Calculated properties

At the r2SCAN+rVV10 level, a wurtzite-type GaN(0001) capacitor with N-terminated TaN(111) electrodes at zero bias (8 cation planes thick, rock-salt TaN strained to fit the film, abrupt single-domain model, at the interface that the polarization points toward) (remark: not checked against measurements; an electrode reconstructed) shows a N$_{contacts}$/A for Ga(film)–N(electrode) of 11.4 per nm², a d$_{min}$(Ga_film–N_electrode) of 1.94 Å and a mean interfacial bond length between film Ga and electrode N of 1.94 Å.